Task: estimate the r2SCAN meta-GGA result for CuAlHfSe4 in I-4, #82.
Answer: formation energy from the elements -0.92 eV per atom

Q: What does our DFT code (PBE) give for a Σ5(210) Ta bicrystal with Al at the boundary?
A: The segregation energy E_seg is -0.948 eV per solute, the grain-boundary embrittlement energy E_emb is 0.098 eV per solute, the segregation energy of the most weakly bound segregant is -0.948 eV and the eGB is 0.857 angstrom.

Q: What does r2SCAN (on a learned potential's structures, which DFT didn't relax again where its forces were small, with any size correction from that potential's own relaxations) give for RbMg(CO3)F in P-62m, #189?
A: The Mg vacancy migration barrier is 1.86 eV.

Q: What does HSE06 hybrid DFT give for RhSbF8 in C2/m?
A: The calculated band-gap energy is 3.11 eV.

Q: What does VASP (PBEsol) give for Be-doped (10^18.95 cm⁻³) GaP alloyed with 35% GaAs and grown at 1000 °C with an anion share of 0.45 (remark: in holes, at the solubility limit)?
A: The log10 of the doping limit per cubic centimeter is 20.63.

Task: estimate the r2SCAN meta-GGA result for phase III Na2SO4.
Answer: magnetic moment per atom 0.00 μB per atom

Q: What does r2SCAN meta-GGA give for Ba2Th3Ge4 in P-3m1, #164?
A: The magnetic moment per atom is 0.00 μB per atom.

Task: estimate the DFT code (PBEsol) result for HfO2: monoclinic HfO2 with 3 H added, in charge state +1, structure 498463.
Answer: E − E_initial -0.48 eV

Q: What does r2SCAN with independent particles and HSE06's gap, at long wavelengths give for Li2MgGeO4 in Pmn2_1, #31 (gap: HSE06, wavelength: 589, thickness: 500)?
A: The independent-particle refractive index in the long-wavelength limit is 1.65 and the IPA birefringence Δn(0) in the static limit is 0.006.

Task: estimate the r2SCAN meta-GGA result for the (201) brown phase BaNd2CuO5 surface.
Answer: surface formation energy 1.23 J/m^2

Task: estimate the r2SCAN meta-GGA result for the (112) Pt4AuInP surface in P4/mmm, #123.
Answer: surface formation energy 1.09 J/m^2

Q: What does r2SCAN meta-GGA give for Th2CN in I41/amd?
A: The mass per unit volume is 11.06 g/cm³, the atomization energy per atom is 7.17 eV per atom and the Fermi-level density of states is 0.332 per eV per atom.

Task: estimate the GGA-PBEsol result for ⅔ F + ⅓ H on diamond (111) at −3% strain (remark: counted from the hydrogen-terminated face).
Answer: surface stress change -1.51 N/m

Task: estimate the B3LYP-D3(BJ) result for BMeCl(OCH2CF3), 375 °C.
Answer: reaction energy on oxide -0.57 eV

Task: estimate the r2SCAN meta-GGA result for a neutral copper monovacancy in Ti2CuAl5 in P4/mmm, #123 (Cu-rich).
Answer: defect formation enthalpy ΔHf 1.83 eV

Q: What does the study of a defect in DD-RSH-CAM (on r2SCAN's structures) give for a nitrogen monovacancy in LiBe4AlN4 in P2/m, #10?
A: The DD-RSH-CAM depth of the anion-vacancy donor level below the CBM is 1.50 eV, the DD-RSH-CAM acceptor ionisation energy of the defect, measured from the valence band edge is 5.06 eV and the DD-RSH-CAM energy separation between the deepest defect level and the nearer of the VBM and CBM is 1.67 eV.

Task: estimate the r2SCAN meta-GGA result for Cu.
Answer: magnetic moment per atom 0.00 μB per atom

Task: estimate the BEEF-vdW result for Tb2ThNi2 in C2/m.
Answer: formation energy from the elements -0.36 eV per atom

Task: estimate the r2SCAN meta-GGA result for ReSi2 in P4/mmm, #123.
Answer: mass per unit volume 8.91 g/cm³, atomization energy per atom 5.71 eV per atom and Fermi-level density of states 0.504 per eV per atom
In the lab, ReSi2 (phase not stated) shows a density of 10.71 g/cm³ (X-ray).

Q: What does VASP (PBEsol) give for Ga-doped Si with a doping level of 10^19.97 cm⁻³ and a growth temperature of 1200 °C?
A: The log₁₀ of the valence-band hole concentration in cm⁻³ is 19.97, the base-10 logarithm of the compensating charge per cubic centimeter is 14.81, the decimal logarithm of the solubility in atoms per cubic centimetre is 20.35 and the supersaturation of the dopant is -0.149 eV.

Q: What does r2SCAN+rVV10 give for the (110) LaWN3 surface in Pna2_1, #33 (remark: may be polar)?
A: The surface formation energy is 1.90 J/m^2.

Q: What does r2SCAN+rVV10 give for PoOCl2 in P2_1/m, #11?
A: The formation energy from the elements is -1.05 eV per atom.

Q: What does learned potential, on a structure that it relaxed and DFT didn't give for the (10-1) Nb5Te2S2 surface in C2/m, #12?
A: The E_ads(H) (MLIP relaxation and energy) is 0.12 eV, the E_ads(S) (MLIP relaxation and energy) is -0.47 eV and the difference in adsorption energies Ead(H) − Ead(S) predicted by an ML potential on its own relaxed structures is 0.59 eV.

Task: estimate the VASP (PBE+U) result for the (Ba, P) pair in the GaN host.
Answer: Et − Ev 1.530 eV, DLTS peak temp. 905 K, emitted photon energy hν 1.37 eV and coefficient of radiative electron capture 0.0980 10⁻¹³ cm³/s